DFT results

* C$_{3}$H$_{5}$N$_{2}$⁺(aq), singlet, protonated at ring N ×2; ligand, in any protonation state: imidazole: ωB97M-V/SMD//B3LYP-D4 with no outer waters charge of the most negative donor atom in the intrinsic atomic orbital basis -0.31 e, maximum hydrogen IAO charge 0.393 e
* C$_{2}$H$_{3}$N$_{4}$(1−) (solvent: water), singlet; ligand, in any protonation state: 3-amino-1,2,4-triazole: ωB97M-V/SMD//B3LYP-D4 with no outer waters charge of the most negative donor atom in the intrinsic atomic orbital basis -0.63 e, maximum hydrogen IAO charge 0.317 e
* aqueous C6H7O7⁻, singlet, protonated at alcohol O and carboxyl O ×2; ligand, in any protonation state: citrate: ωB97M-V/SMD//B3LYP-D4 with no outer waters charge of the most negative donor atom in the intrinsic atomic orbital basis -0.74 e, maximum hydrogen IAO charge 0.428 e
* molecule of H$_{2}$O$_{2}$ in an aqueous environment, singlet, protonated at O ×2; ligand, in any protonation state: peroxide: ωB97M-V/SMD//B3LYP-D4 with no outer waters charge of the most negative donor atom in the intrinsic atomic orbital basis -0.43 e, maximum hydrogen IAO charge 0.427 e
* C$_{6}$H$_{4}$NO$_{2}$(1−) (solvent: water), singlet; ligand, in any protonation state: picolinate: ωB97M-V/SMD//B3LYP-D4 with no outer waters charge of the most negative donor atom in the intrinsic atomic orbital basis -0.77 e
* molecule of C$_{2}$H$_{5}$NO$_{2}$ in an aqueous environment, singlet, protonated at amine N; ligand, in any protonation state: glycinate: ωB97M-V/SMD//B3LYP-D4 with no outer waters charge of the most negative donor atom in the intrinsic atomic orbital basis -0.76 e, maximum hydrogen IAO charge 0.390 e
* aqueous C6H8O7, singlet, protonated at alcohol O and carboxyl O ×3; ligand, in any protonation state: citrate: ωB97M-V/SMD//B3LYP-D4 with no outer waters charge of the most negative donor atom in the intrinsic atomic orbital basis -0.63 e, maximum hydrogen IAO charge 0.437 e
* molecule of C$_{7}$H$_{5}$NO$_{4}$ in an aqueous environment, singlet, protonated at carboxyl O ×2; ligand, in any protonation state: dipicolinate: ωB97M-V/SMD//B3LYP-D4 with no outer waters charge of the most negative donor atom in the intrinsic atomic orbital basis -0.59 e, maximum hydrogen IAO charge 0.436 e
* aqueous-phase H$_{2}$P$_{2}$O$_{7}$²⁻, singlet, protonated at phosphoryl O ×2; ligand, in any protonation state: pyrophosphate: ωB97M-V/SMD//B3LYP-D4 with no outer waters charge of the most negative donor atom in the intrinsic atomic orbital basis -1.14 e, maximum hydrogen IAO charge 0.428 e
* molecule of HCN in an aqueous environment, singlet, protonated at C; ligand, in any protonation state: cyanide: ωB97M-V/SMD//B3LYP-D4 with no outer waters charge of the most negative donor atom in the intrinsic atomic orbital basis -0.37 e
* C$_{6}$H$_{6}$NO$_{2}$⁺(aq), singlet, protonated at carboxyl O and ring N; ligand, in any protonation state: picolinate: ωB97M-V/SMD//B3LYP-D4 with no outer waters charge of the most negative donor atom in the intrinsic atomic orbital basis -0.56 e, maximum hydrogen IAO charge 0.447 e
* C$_{6}$H$_{8}$NO$_{6}$(1−) (solvent: water), singlet, protonated at amine N and carboxyl O; ligand, in any protonation state: nitrilotriacetate: ωB97M-V/SMD//B3LYP-D4 with no outer waters charge of the most negative donor atom in the intrinsic atomic orbital basis -0.75 e, maximum hydrogen IAO charge 0.438 e
* aqueous C6H12NO4⁻, singlet, protonated at alcohol O ×2; ligand, in any protonation state: bicinate: ωB97M-V/SMD//B3LYP-D4 with no outer waters charge of the most negative donor atom in the intrinsic atomic orbital basis -0.76 e, maximum hydrogen IAO charge 0.372 e
* molecule of C$_{5}$H$_{9}$NO$_{2}$ in an aqueous environment, singlet, protonated at amine N; ligand, in any protonation state: L-prolinate: ωB97M-V/SMD//B3LYP-D4 with no outer waters charge of the most negative donor atom in the intrinsic atomic orbital basis -0.75 e, maximum hydrogen IAO charge 0.379 e
* molecule of C$_{2}$HF$_{3}$O$_{2}$ in an aqueous environment, singlet, protonated at carboxyl O; ligand, in any protonation state: trifluoroacetate: ωB97M-V/SMD//B3LYP-D4 with no outer waters charge of the most negative donor atom in the intrinsic atomic orbital basis -0.54 e, maximum hydrogen IAO charge 0.449 e
* HO$_{2}$(1−) (solvent: water), singlet, protonated at O; ligand, in any protonation state: peroxide: ωB97M-V/SMD//B3LYP-D4 with no outer waters charge of the most negative donor atom in the intrinsic atomic orbital basis -0.85 e, maximum hydrogen IAO charge 0.394 e
* aqueous C6H5O7³⁻, singlet, protonated at alcohol O; ligand, in any protonation state: citrate: ωB97M-V/SMD//B3LYP-D4 with no outer waters charge of the most negative donor atom in the intrinsic atomic orbital basis -0.79 e, maximum hydrogen IAO charge 0.385 e
* C$_{3}$H$_{6}$NO$_{2}$(1−) (solvent: water), singlet; ligand, in any protonation state: L-alaninate: ωB97M-V/SMD//B3LYP-D4 with no outer waters charge of the most negative donor atom in the intrinsic atomic orbital basis -0.79 e, maximum hydrogen IAO charge 0.291 e